Simulation summary

Compound & Space group & Case & Method & Result \\
\hline
La$_3$Cu & P4/mmm & - & r²SCAN & formation energy 0.0 eV per atom \\
ZrPtGe & F-43m & - & LDA+SOC & hole mass (harmonic mean over directions) 0.352 m_e \\
Sc$_3$Co$_2$Pd & P4/mmm & - & r²SCAN & density of states within about 0.4 eV of the Fermi level 0.381 states/eV per atom; spin polarisation near the Fermi level 40.55 %; largest spin moment on one atom 1.252 μB \\
GeSi2N4 & Fd-3m & at 2.5 GPa & r²SCAN & lowest optical phonon at the zone centre (negative if imaginary) 267.8 cm⁻¹; mean lattice thermal conductivity at 300 K 94.61 W/(m K); mean lattice thermal conductivity at 300 K with a single isotope of each element 104.9 W/(m K) \\
FrCsRhF$_5$ & Pmmm & - & HSE & hole mass (harmonic mean over directions) 5.764 m_e; shear modulus (Hill average) 13.29 GPa; Young's modulus (Hill average) 33.65 GPa; highest zone-centre vibration of the computed cell 523.6 cm⁻¹; Poisson's ratio (Hill average) 0.266; longitudinal speed of sound in a polycrystal 2.895 km/s \\
LaTiNi2 & Amm2 & on the lattice of LaScNi2 & optB86b-vdW & mean Fermi velocity 2.311 10⁵ m/s \\
SrMgCu$_2$Ag$_2$ & P-3m1 & - & GGA-PBEsol & volume 20 Å³ per atom \\
Sc$_2$ZnAl$_3$ & R-3m & under biaxial strain of +0.75% in the (0001) plane & PET-OMat-S (machine-learned potential) & volume 18 Å³ per atom \\